DFT results

| Formula | Case | Theory | Remark | Result |
|---|---|---|---|---|
| (0001)-oriented α-Al2O3 with a hydroxylated surface (15.3 bridging OH sites/nm²) | loss peak (mostly the antisymmetric C-H stretch of CH3 bonded to Si) in the infrared difference spectrum (after less before, reacting groups only, field normal to the surface, 20 cm-1 line width) of the step O-SiMe3* + AlMe3 → O-AlMe2* + SiMe4 (earlier: SiMe3(NMe2) binds at O-H and loses NMe2 as HNMe2), 1.4 nm² cell | r2SCAN+rVV10 | not checked against measurements; the product may have lower forms | equivalent single-line IR intensity of the bleach (peak-height basis, per cell) 24 km/mol |
| gaseous Ir(HCOO)Cl2 | - | PW6B95-D3(BJ)//ωB97X-D3(BJ) | the singlet is spin-contaminated, so the true gap may be twice this; strong spin-orbit coupling is left out | singlet–triplet energy difference (singlet minus triplet) 26.4 kJ/mol |
| wurtzite AlN with Si on 6.25% of the cation sites and compensating vacancies on 2.08% of the cation sites | (0001) film at -2% biaxial strain, one quasi-random Al44Si3N48 cell, uniform polarization reversal through the layered hexagonal structure | r2SCAN | the same calculation in r2SCAN+rVV10 missed its lab check; real films switch at far lower fields | intrinsic coercive field from the maximum slope of the switching path, forward 44.1 MV/cm; intrinsic coercive field for backward switching, from the steepest slope of the energy path 44.2 MV/cm |
| rutile TiO2 | (Vac(O)–Mg(Ti)) defect complex, charge -1, spin 1/2, about C1 symmetry, nucleus: Mg with 5 O at 1.95 to 2.04 Å, part of the defect, 3.38 Å from the atom with the most spin | HSE06 | the isotropic part lacks core polarization | magnesium-25 hyperfine interaction along the principal axis of weakest coupling 0.06 MHz; ²⁵Mg A-tensor eigenvalue ranked second by absolute value 0.08 MHz; largest-magnitude ²⁵Mg A-tensor eigenvalue -0.22 MHz |
| a-SiO2 terminated by OH at an areal density of 4.1 nm⁻² | band of the bend of OH bonded to Si (mixed with the Si-O stretch of OH bonded to Si; one mode per cell) at the reacting site after the step O-H* + (O)2Hf(NEtMe)2* → (O)3Hf(NEtMe)* + HNEtMe (earlier: Hf(NEtMe)4 binds at O-H and loses NEtMe as HNEtMe, then the grafted group loses NEtMe as HNEtMe to another O-H), 1.5 nm² cell | PBEsol | such values missed their lab check in r2SCAN+rVV10; one small patch, and a learned potential made the glass; the product may have lower forms | harmonic vibrational wavenumber ν̃ 902 cm⁻¹ |
| Si-I | (Sb(Si)–Au(Si)) defect complex, charge 0, spin 1, about C3v symmetry, nucleus: Si with 4 Si at 2.34 to 2.36 Å, 5.85 Å from the atom with the most spin, mean of 3 alike | DD-PBE0 on HSE06 geometries | the ground state is unsure | integrated spin magnetization in the atom's Voronoi volume 0.020 electrons |
| single Pt adatom on 0.25 ML N/Pt(111) | - | r2SCAN+rVV10 | not checked against measurements; the program warned about an electronic state; the added element's arrangement is assumed | adatom migration barrier for hopping in the most favourable direction 0.388 eV |
| amorphous In-Ga-Zn oxide (In:Ga:Zn = 3:2:1) | O atom (bonded to 3 In and 1 Ga; to 4 In without the defect; 1.91 Å from the defect) at an O vacancy (charge +2; the missing O was bonded to 1 In and 2 Ga; nearest metals In at 2.3 Å, Ga at 2.3 Å, Ga at 2.4 Å, In at 2.9 Å and In at 3.4 Å) | LAK on r2SCAN geometries | such values missed their lab check; a learned potential made the glass; includes a lasting rearrangement of the glass | ¹⁷O QCC (C_Q) -2.44 MHz |